DFT results

We ran rev-vdW-DF2 on CoH(PF3)2* → Co(PF3)2* + H* on Al/Co-terminated CoAl(110) (remark: the saddle has no imaginary mode on a rigid slab) and found that its TS Co···H distance (bond cleavage) is 2.25 Å, its q_Bader(ads) at the TS is -1.19 e and its E_ZPE(TS) − E_ZPE(IS) is -0.05 eV.